MgV2O5 in Cmcm, (023) surface | r2SCAN+rVV10 | surface energy per unit area 1.05 J m-2
chalcopyrite CuGaS₂ | r2SCAN0 | calculated Eg^dir 3.23 eV | D_calc 4.40 g/cc | energy relative to competing phases -110 meV atom⁻¹; vs measured: band gap = 2.4 eV, density = 4.38 g/cm³ (chalcopyrite, 298 K)
orthorhombic YInO₃ | r2SCAN+rVV10 | shear modulus G 65 GPa | Young's modulus of elasticity 173 GPa
HgCd4Te5 in R3m | HSE06+D3 | net spin moment 0.00 Bohr magnetons per atom
kesterite Cu2ZnGeS4 in I-4 | r2SCAN+rVV10 | volume per atom 18.3 Å^3/atom
calcite-type FeBO3 in R-3c, j: 0.5, double counting: following, bands: pbesol, kelvin: 600, wavelength: 633 | PBEsol+DMFT at 600 K with J = 0.5 eV and no U on the anions, paramagnetic, at long wavelengths | DMFT refractive index n in the long-wavelength limit 3.13; vs measured: FeBO3 (calcite type, R-3c): refractive index = 2.1 (single crystal, at 525 nm)
AlSiS in R-3m | r2SCAN+D4 | net spin moment 0.00 Bohr magnetons per atom
Li₂Se₂ in No. 2 | r²SCAN | volume per atom 21.1 Å^3/atom
Mg3ZnTe4 in P-43m | r2SCAN+rVV10 | bulk modulus B 41 GPa
(11-23)-oriented ordered Mg₀.₈Hg₀.₂S surface in No. 160 | r²SCAN | surface energy per unit area 0.67 J m-2
NdYBr₃ in No. 12 | Boltzmann equation in r2SCAN+rVV10 | off-diagonal share of the lattice thermal conductivity at 300 K from r2SCAN Boltzmann transport 3.53 % | κph anisotropy ratio (max/min, 300 K, r2SCAN-BTE) 3.85 | smallest principal value of the lattice thermal conductivity tensor at 300 K from the Boltzmann transport equation with r²SCAN 1.06 W m-1 K-1 | ⟨Γ/ω⟩ (phonon BTE, r2SCAN, 300 K) 1.28 % | average lattice thermal conductivity at 300 K (r2SCAN+rVV10) 2.52 W m-1 K-1
Cd₂SnSe₄ in No. 82 | DD-RSH-CAM with spin-orbit coupling | calculated energy by which the lowest direct gap exceeds the band gap with the DD-RSH-CAM functional 0.00 eV
CuHgSeI in No. 33 | r2SCAN+rVV10 | calculated Eg^dir 0.82 eV
Y5Re2O12 in C2/m, gap: own, wavelength: 365, period: 100, width: 30, height: 150 | Meep, on r2SCAN | wire-grid extinction ratio (ER) at λ = 365 nm 2.7 dB | optical transmission through the wire-grid polarizer (WGP) at 365 nm 90 %
SrLaZnRuO6 in P21, (010) surface | r²SCAN (remark: may be polar) | surface energy per unit area 1.29 J m-2
Sc₃Al₂B₂ in No. 65 | r²SCAN | bulk modulus B 110 GPa